Computed values

Task: estimate the hybrid DFT (HSE06) result for Mg2LaBiO6 [R3] (R3 chemical order, 50% hetero-pairs).
Answer: energy relative to the R3 ordering with 100% unlike pairs 69.52 meV/atom

Task: estimate the PET-OMat-S (machine-learned potential) result for FeBi2PbO6 [R3] (R3 chemical order, 42% hetero-pairs).
Answer: energy relative to the R3 ordering with 100% unlike pairs -1.169 meV/atom